First-principles data

Sr2ZrPbO6 (P4/mmm) / GGA-PBEsol / V/N: 14.7 A^3/atom
IrCo3Si4 (R3) / GFN1-xTB (tight binding) / GH: 62.25 GPa / E_Hill: 166.6 GPa / C11: 259.3 GPa / C12: 136.7 GPa / C13: 130.9 GPa / C33: 232.7 GPa
NbMnCoAl (F-43m), -0.5% biaxial strain in the (001) plane / r²SCAN / min. optical phonon freq. at Γ (imag. as negative): 235.8 cm^-1
Y2GeSiO7 (C2/m), -3% uniaxial strain along [100] / GGA-PBEsol / a-axis length: 10.36 Å / b lattice parameter: 9.243 Å / cell length c: 6.900 Å / volumetric mass density: 4.396 g/cm³ / ⟨dNN⟩: 1.784 Å / d_min(Ge–first shell): 1.732 Å
Cd2MgWO6 (I4/m) / LDA (VWN) / reciprocal of the direction-averaged inverse hole effective mass: 3.360 m₀
GeSi3O8 (C2), at 8 GPa / GGA-PBEsol / longest Si bond length in the first coordination shell: 1.627 Å / dilatation ΔV/V: -23.62 %
ZrGe2SiO8 (C2), +1.5% biaxial strain in the (001) plane / SevenNet-l3i5 (machine-learned potential) / strain energy per atom: 0.645 meV atom⁻¹ / average in-plane stress (tensile positive): 0.358 GPa
LaGaGe (P-6m2) / PET-OMat-S (machine-learned potential) / formation energy from the elements: -0.73 eV per atom
Al2B2N3Sb (Amm2), at 6 GPa / GGA-PBEsol / V/N: 13.2 A^3/atom
MgCu2-type SrAl2 / r²SCAN / formation energy from the elements: -0.29 eV per atom
MgSnV2O8 (Amm2) / HSE03 / calculated smallest valence-to-conduction band gap at the same k-point: 1.927 eV
In4S5Se (C2), +1% uniaxial strain along [100] / r²SCAN (remark: without LO-TO splitting) / maximum zone-center phonon frequency (no LO-TO splitting): 332 cm^-1